First-principles data

anatase (O2Ti)
functional: r²SCAN
theoretical density: 3.88 g/cc
energy of cohesion: 6.78 eV per atom
experiment: density 3.9 g/cm³ (anatase, theoretical density), cohesive energy 6.5625 eV per atom (anatase, 0 K)

orthorhombic GeMgNa2O4 [C2221]
functional: r²SCAN
theoretical density: 3.16 g/cc
signed distance to the hull of all other phases (positive above): 8 meV per atom
energy of cohesion: 4.59 eV per atom